First-principles data

With HSE06, we obtain for tetragonal Nd₂AlO₃N in I4mm a high-frequency relative permittivity of 5.11, a refractive index of 2.26, a n_max − n_min of 0.022, a reflectance R (hν < E_g) of 0.149 and an electronic polarizability α_e of 11.9 Å³ per formula unit.
Calculations on BaSrMgAs2 in Cmc21 (at 300 K) with r2SCAN+rVV10 yield a heat-carrier mean free path (median) of 28 nm, a median v_g (heat carriers) of 2.0 km s⁻¹ and a median relaxation time of heat-carrying phonons of 13 ps.
Calculations on rhombohedral In₃GaO₆ in R-3 with r2SCAN yield an average on-site force constant of In of 265 N/m, an average on-site force constant of Ga of 261 N/m and an average on-site force constant of O of 198 N/m.
Calculations on α-MgPd₃ with r2SCAN yield a Drude plasma frequency in the a direction of 4.7 eV and a ħω_p,c of 3.4 eV.
Calculations on Ge3F8 in P21/c with r2SCAN+rVV10 yield an average Ge vibrational frequency ω_av of 206 cm^-1 and an average F vibrational frequency ω_av of 305 cm^-1.
With r2SCAN, we obtain for hexagonal aluminum diboride (AlB₂) in P6/mmm an Al root mean square displacement (1D RMSD) at 298 K of 0.074 Å and a B root mean square displacement (1D RMSD) at 298 K of 0.065 Å.
Calculations on monoclinic AgMgGaSe₃ in Cm with r2SCAN+rVV10 and r2SCAN (remark: signs depend on the cell's orientation) yield an e11 component of the piezoelectric stress tensor of -0.17 C/m2, an e12 component of the piezoelectric stress tensor of 0.00 C/m2, an e13 component of the piezoelectric stress tensor of 0.13 C/m2, an e15 component of the piezoelectric stress tensor of 0.14 C/m2, an e24 component of the piezoelectric stress tensor of -0.12 C/m2 and an e26 component of the piezoelectric stress tensor of -0.02 C/m2.
With r2SCAN, we obtain for tetragonal CuAlGeS₄ in I-4 a lattice vibrational free energy at 50 K of 45 meV per atom, a lattice vibrational free energy at 100 K of 43 meV per atom, a lattice vibrational free energy at 200 K of 29 meV per atom, a lattice vibrational free energy at 298 K of 5 meV per atom, a lattice vibrational free energy at 600 K of -107 meV per atom and a lattice vibrational free energy at 1000 K of -313 meV per atom.